- a free-standing (101) film of 4 cation layers cut from rutile (P42/mnm) TiO2, bare: one-shot HSE06 on r2SCAN+rVV10 orbitals and geometries (remark: not checked against measurements; the k-mesh can miss a band edge) energy from the valence band maximum to the vacuum level (average of both surfaces) 7.73 eV
- slab model of the orthorhombic Pca21 Hf0.5Zr0.5O2 (001) surface (free-standing, 6 cation layers), polarization along c, alternating Hf and Zr planes, 1 F⁻ adsorbed on the positive surface and as many O replaced by F on the negative surface per 26 Å² cell: one-shot HSE06 on r2SCAN+rVV10 orbitals and geometries (remark: not checked against measurements; the k-mesh can miss a band edge) ionisation energy of the positively polarised face 7.19 eV, ionisation energy I of the surface with negative bound charge 8.11 eV, electron affinity of the positive polar surface 2.22 eV, P− surface electron affinity 3.14 eV, calculated band-gap energy (counting any surface states) 4.97 eV
- isolated slab with 12 metal-atom layers built from bulk P42/nmc ZrO2 in the (112) orientation, indexed with a = 3.6 Å, b = 3.6 Å, c = 5.2 Å, no adsorbates: one-shot HSE06 on r2SCAN+rVV10 orbitals and geometries (remark: not checked against measurements; the k-mesh can miss a band edge) energy from the valence band maximum to the vacuum level (average of both surfaces) 7.08 eV, mean of the top- and bottom-surface EAs 1.91 eV, calculated band-gap energy (counting any surface states) 5.16 eV
- a free-standing (-111) film of 2 cation layers cut from monoclinic (P21/c) HfO2, bare: r2SCAN+rVV10 (remark: not checked against measurements; the k-mesh can miss a band edge) energy from the valence band maximum to the vacuum level (average of both surfaces) 6.78 eV, mean of the top- and bottom-surface EAs 2.37 eV, calculated band-gap energy (counting any surface states) 4.41 eV